First-principles data

Ba2InGaO5 (space group Imma), Co on Ga's site, in the growth that favours it most by r2SCAN with HSE06 band edges → E_form at the VBM (q = 0) 0.10 eV
Fm-3m LaMg3(100) on C2/c BiVO4(010) by r2SCAN+rVV10 with HSE06 band edges (remark: this method failed a lab check: a barrier's change between two metals on one substrate) → Schottky barrier Φn -0.03 eV
TiMnRuRh (space group F-43m) by r2SCAN+SOC → Mn orbital moment for magnetization along [1 −1 1] 0.017 μ_B, Ru orbital moment for magnetization along [1 −1 1] 0.006 μ_B, Rh orbital moment for magnetization along [1 −1 1] 0.017 μ_B, Mn orbital moment for magnetization along [110] 0.019 μ_B
amorphous Sb10Se90 by r²SCAN → static relative permittivity 9.746